[HSE06+D3] HfSn2PtSe8 (Cm), sheet, 1 layer: ⟨dNN⟩ = 2.598 angstrom, thickness d from the bottommost to the topmost atom = 3.202 angstrom, length of lattice vector a = 3.758 angstrom, b-axis lattice constant = 12.77 angstrom